{"compound": "2H-SnS2", "expt.": "band gap = 2.21 eV (single crystal, grown by chemical vapor transport)", "method": "PBE+D3(BJ)", "calculated band-gap energy [eV]": 1.19}
{"compound": "zinc-blende BP", "space_group": "F-43m", "system": "-3% uniaxial strain along [111]", "expt.": "unstrained BP (zincblende, F-43m): band gap = 2.1 eV (300 K)", "method": "HSE06", "calculated band-gap energy [eV]": 1.80}
{"compound": "dolomite CaMgC2O6", "method": "HSE06@PBE", "calculated band-gap energy [eV]": 7.27}
{"compound": "Ag", "space_group": "Im-3m", "expt.": "Ag (Fm-3m): band gap = 0 eV (a metal, no gap)", "method": "optB86b-vdW", "calculated band-gap energy [eV]": 0.00}
{"compound": "GeSi2", "space_group": "P3m1", "method": "PBEsol", "calculated band-gap energy [eV]": 0.44}
{"compound": "TiNbN2", "space_group": "P-3m1", "method": "PBE", "calculated band-gap energy [eV]": 0.00}
{"compound": "AlBN2", "space_group": "Cm", "system": "(001) biaxial strain, ε_∥ = +1%, ε_⊥ = 0", "method": "rev-vdW-DF2", "calculated band-gap energy [eV]": 2.94}
{"compound": "cubic AlP", "expt.": "band gap = 2.45 eV (300 K)", "method": "GW (G₀W₀@PBEsol)", "calculated band-gap energy [eV]": 2.20}
{"compound": "Li4Zn4PN3", "space_group": "P-43m", "method": "PBE0", "calculated band-gap energy [eV]": 1.66}
{"compound": "AlSb", "space_group": "F-43m", "expt.": "band gap = 1.6 eV (sphalerite, 298 K)", "method": "GW (G₀W₀@PBE)", "calculated band-gap energy [eV]": 1.71}
{"compound": "GaAl2P3", "space_group": "Imm2", "method": "SCAN", "calculated band-gap energy [eV]": 1.91}
{"compound": "YGaN2", "space_group": "P3m1", "system": "biaxial ε_∥ = -3%, (0001) plane", "method": "GLLB-SC", "calculated band-gap energy [eV]": 2.32}